Calculated properties

When self-trapped holes (a peroxide at charge +2) in amorphous InGaZnO4 (cooled at 270 K/ps) (VBM O site, atoms within a few Å, initial coordination Zn at 1.94, 1.99 and 2.00 Å and In at 2.22 Å, E_F = CBM, reference: perfect film) is calculated with HISS (remark: a learned potential made the glass; not checked against measurements, and a related check on crystals missed; one site in one model), the defect formation energy E^f[X^q] for q = +2 is 3.26 eV.